Q: What does SCAN+rVV10 give for S3Se4Sn8Te (space group #123)?
A: The atomic volume is 26 Å^3/atom.